Calculated properties

## the reaction SiH3CH3* → CH3* + SiH3* on Co/Si-terminated CoSi(100) precovered with 1.9 (EtCp) per nm², 1.56 nm² cell
harmonic transition-state theory on r2SCAN+rVV10//rev-vdW-DF2 results
remark: the same calculation in rev-vdW-DF2 missed its lab check on clean surfaces' barriers; it may split as it lands; the slab's lower magnetic state isn't used
lg(k_fwd/s⁻¹) at 200 °C: 1.5
lg(k_fwd/s⁻¹) at 300 °C: 3.3
lg(k_fwd/s⁻¹) at 400 °C: 4.6

## reaction Co(tmeda)* → Co(CH3N(CH2)CH2CH2N(CH3)CH3)* + H* on Co/Si-terminated CoSi2(110), tmeda: tetramethylethylenediamine
harmonic transition-state theory on rev-vdW-DF2 results
remark: this method missed its lab check on barriers
lg(k_fwd/s⁻¹) at 200 °C: 3.4
lg(k_fwd/s⁻¹) at 300 °C: 5.3
lg(k_fwd/s⁻¹) at 400 °C: 6.6
log10 of the site-normalized backward rate constant in s⁻¹ at unit coverages, 300 °C: 4.5

## decomposition of surface-bound H2 to 2 surface-bound hydrogen atoms on Ir(111) already carrying 7.8 Cl per nm², surface cell area 1.03 nm²
harmonic transition-state theory on RPBE//rev-vdW-DF2 results
remark: the search may have missed a lower arrangement of the layer; no saddle was found on the path
lg(k_fwd/s⁻¹) at 200 °C: 11.4
lg(k_fwd/s⁻¹) at 300 °C: 11.8
lg(k_fwd/s⁻¹) at 400 °C: 12.0
log10 of the site-normalized backward rate constant in s⁻¹ at unit coverages, 300 °C: 10.9
log10 of the reactive sticking probability at 300 °C, assuming no blocking by the layer: -4.5

## the reaction Rh(MeCp)(chd)* → Rh(cyclo[CH2CHCHCHCHCH])(MeCp)* + H* on Rh(111) precovered with 7.6 O per nm², 1.57 nm² cell, chd: 1,3-cyclohexadiene
harmonic transition-state theory on rev-vdW-DF2 results
remark: this method missed its lab check on clean surfaces' barriers; includes a transfer of charge that depends on the cell, and is probably overstated; the layer has a lower arrangement that the search missed; the layer rearranges into a higher form than its reference, and a lower one may exist; the search may have missed a lower arrangement of the layer; may be too fast, as any rise to the separated fragments isn't counted
lg(k_fwd/s⁻¹) at 200 °C: 7.2
lg(k_fwd/s⁻¹) at 300 °C: 8.1
lg(k_fwd/s⁻¹) at 400 °C: 8.7

## reaction Ni(CH2CHCH2)(Cp)* → Ni(CH2CHCH)(Cp)* + H* on Si-terminated NiSi2(111) precovered with 15.6 Ni per nm², surface cell area 1.15 nm²
harmonic transition-state theory on r2SCAN+rVV10//rev-vdW-DF2 results
remark: the same calculation in rev-vdW-DF2 missed its lab check on clean surfaces' barriers; may be too fast, as any rise to the separated fragments isn't counted
lg(k_fwd/s⁻¹) at 200 °C: 2.9
lg(k_fwd/s⁻¹) at 300 °C: 4.6
lg(k_fwd/s⁻¹) at 400 °C: 5.9
base-10 logarithm of the reactive sticking coefficient at 300 °C: 0.0

## reaction Ru(C6H6)(chd)* → Ru(cyclo[CCHCHCHCHCH])(chd)* + H* on Al/Ru-terminated RuAl(110), chd: 1,3-cyclohexadiene
harmonic transition-state theory on RPBE//rev-vdW-DF2 results
remark: the reactant is unbound in this method, so this means little
lg(k_fwd/s⁻¹) at 200 °C: 9.5
lg(k_fwd/s⁻¹) at 300 °C: 10.0
lg(k_fwd/s⁻¹) at 400 °C: 10.3

## the reaction SiCH3* → CH3* + Si* on Ni-terminated δ-Ni2Si(100) (axes b < a < c) precovered with 2.9 PF3 per nm², 1.05 nm² cell
harmonic transition-state theory on RPBE//rev-vdW-DF2 results
lg(k_fwd/s⁻¹) at 200 °C: 0.2
lg(k_fwd/s⁻¹) at 300 °C: 2.5
lg(k_fwd/s⁻¹) at 400 °C: 4.1
log10 of the site-normalized backward rate constant in s⁻¹ at unit coverages, 300 °C: 7.7

## reaction Ni(tmeda)(C2H4)Cl* → Ni(tmeda)Cl* + C2H4* on Al-terminated Ni2Al3(10-11), tmeda: tetramethylethylenediamine
harmonic transition-state theory on rev-vdW-DF2 results
remark: this method missed its lab check on barriers; the saddle has no imaginary mode on a rigid slab
lg(k_fwd/s⁻¹) at 200 °C: 12.5
lg(k_fwd/s⁻¹) at 300 °C: 12.5
lg(k_fwd/s⁻¹) at 400 °C: 12.5
log10 of the site-normalized backward rate constant in s⁻¹ at unit coverages, 300 °C: -4.4